ωB97X-D3(BJ) predicts that the transition state of the gas-phase oxidative addition Ir(acac)(cod) + N2H4 → Ir(acac)(NH2)2(cod) (singlet path; acac: acetylacetonate, cod: 1,5-cyclooctadiene) (remark: spin-contaminated) has a N-N distance (breaking bond) of 2.00 Å, a N-N Mayer bond order (breaking bond) of 0.56, a Ir-N distance (shorter forming bond) of 1.98 Å, a Ir-N Mayer bond order (shorter forming bond) of 0.82, a Ir-N distance (longer forming bond) of 2.19 Å and a Ir-N Mayer bond order (longer forming bond) of 0.56.